DFT-PBE gives the Mn-Ni-Pd compound Mn₄Ni₃Pd₅ (Pmmm) a magnetic moment of 0.8 Bohr magnetons per atom.